Calculated properties

According to GGA-PBEsol, SrSiBi2O8 (P-3) has a highest Γ-point phonon frequency of the simulation cell of 716.7 cm⁻¹.
At the PET-OMat-S (machine-learned potential) level, Sr2TeSeV4O16 (C2/m) shows a highest Γ-point phonon frequency of the simulation cell of 939.8 cm⁻¹.